{"formula": "TaNiGe", "sg": "Pnma", "xc": "r2SCAN", "density [g/cm³]": 12.37, "energy above competing phases [meV/atom]": -77, "cohesive energy [eV/atom]": 5.95, "states at Fermi level [per eV per atom]": 0.45}
{"formula": "Tl2SeO3", "sg": "Cc", "xc": "optB86b-vdW", "density [g/cm³]": 7.27}
{"formula": "Li3NbO4", "sg": "#5", "xc": "r2SCAN", "density [g/cm³]": 4.03, "energy above competing phases [meV/atom]": 6, "cohesive energy [eV/atom]": 5.44}
{"formula": "Ga2LaPd3", "sg": "#191", "xc": "r2SCAN", "density [g/cm³]": 9.04, "cohesive energy [eV/atom]": 4.49, "states at Fermi level [per eV per atom]": 0.458}
{"formula": "H6Mg2Os", "sg": "#164", "xc": "r2SCAN", "density [g/cm³]": 4.25, "energy above competing phases [meV/atom]": 125, "cohesive energy [eV/atom]": 3.12}
{"formula": "K2O3Pb2", "sg": "#166", "measured": "K2O3Pb2 (cubic, I213): density = 5.98 g/cm³", "xc": "r2SCAN", "density [g/cm³]": 5.66, "energy above competing phases [meV/atom]": 52, "cohesive energy [eV/atom]": 3.63}
{"formula": "YTaC2", "sg": "R-3m", "xc": "PBEsol", "density [g/cm³]": 9.50, "states at Fermi level [per eV per atom]": 0.17}
{"formula": "BeK2S4Sn", "sg": "#121", "xc": "r2SCAN+rVV10", "density [g/cm³]": 3.07, "energy above competing phases [meV/atom]": 40, "cohesive energy [eV/atom]": 3.78}
{"formula": "Bi2O6TiZn", "sg": "#107", "xc": "r2SCAN", "density [g/cm³]": 7.82, "energy above competing phases [meV/atom]": 50, "cohesive energy [eV/atom]": 4.72}
{"formula": "BiS2Tl", "sg": "#160", "xc": "r2SCAN+rVV10", "density [g/cm³]": 7.35, "energy above competing phases [meV/atom]": 14, "cohesive energy [eV/atom]": 3.25}
{"formula": "AuBaGe3", "sg": "#107", "xc": "r2SCAN", "density [g/cm³]": 8.06, "energy above competing phases [meV/atom]": 11, "cohesive energy [eV/atom]": 3.89, "states at Fermi level [per eV per atom]": 0.23}
{"formula": "Cs2KYCl6", "sg": "Fm-3m", "xc": "r2SCAN+rVV10", "density [g/cm³]": 2.97, "energy above competing phases [meV/atom]": 12, "cohesive energy [eV/atom]": 4.01}
{"formula": "Ca3Cl2O6Se2", "sg": "#12", "xc": "r2SCAN", "density [g/cm³]": 3.09, "energy above competing phases [meV/atom]": 48, "cohesive energy [eV/atom]": 4.56}
{"formula": "BiBrCaO2", "sg": "#107", "xc": "r2SCAN", "density [g/cm³]": 6.06, "energy above competing phases [meV/atom]": 11, "cohesive energy [eV/atom]": 4.39}
{"formula": "CaLaN2Na", "sg": "#156", "xc": "r2SCAN+rVV10", "density [g/cm³]": 4.53, "energy above competing phases [meV/atom]": 99, "cohesive energy [eV/atom]": 4.33}
{"formula": "BiCuI6Li2", "sg": "#146", "xc": "r2SCAN+D4", "density [g/cm³]": 4.99}
{"formula": "AgPt", "sg": "#187", "xc": "r2SCAN", "density [g/cm³]": 15.66, "energy above competing phases [meV/atom]": 11, "cohesive energy [eV/atom]": 4.35, "states at Fermi level [per eV per atom]": 0.39}
{"formula": "LaRh", "sg": "#63", "xc": "r2SCAN", "density [g/cm³]": 8.51, "energy above competing phases [meV/atom]": 44, "cohesive energy [eV/atom]": 5.45, "states at Fermi level [per eV per atom]": 0.33}
{"formula": "RaTiN2", "sg": "P4/nmm", "xc": "r2SCAN", "density [g/cm³]": 7.43, "energy above competing phases [meV/atom]": -107, "cohesive energy [eV/atom]": 5.32}
{"formula": "ordered Cs0.5Rb0.5ClF", "sg": "#107", "xc": "r2SCAN", "density [g/cm³]": 3.37, "energy above competing phases [meV/atom]": 8, "cohesive energy [eV/atom]": 2.96}
{"formula": "Ca5La4Pd6", "sg": "#146", "xc": "r2SCAN", "density [g/cm³]": 5.70, "energy above competing phases [meV/atom]": 23, "states at Fermi level [per eV per atom]": 0.66}
{"formula": "PoTl", "sg": "#225", "xc": "r2SCAN+rVV10", "density [g/cm³]": 10.09, "energy above competing phases [meV/atom]": 95, "cohesive energy [eV/atom]": 2.52, "states at Fermi level [per eV per atom]": 0.49}
{"formula": "ordered Ta0.5Nb0.5NF", "sg": "#25", "xc": "r2SCAN", "density [g/cm³]": 7.18, "energy above competing phases [meV/atom]": 183, "cohesive energy [eV/atom]": 6.28, "states at Fermi level [per eV per atom]": 0.39}
{"formula": "Pb2SnY2", "sg": "#123", "xc": "r2SCAN", "density [g/cm³]": 8.07, "energy above competing phases [meV/atom]": 183, "cohesive energy [eV/atom]": 3.89, "states at Fermi level [per eV per atom]": 0.64}